Simulation summary

## trigonal PdSrTeO6 (P312)
r²SCAN results
remark: signs depend on the cell's orientation
electrons' part of the Pockels coefficient (r22): -1.71 pm/V
electrons' part of the Pockels coefficient (r41): 0.00 pm/V

## triclinic Ag2Mn3P4O14 (P-1)
r²SCAN+U results
remark: without LO-TO splitting
highest zone-center phonon: 1183 cm-1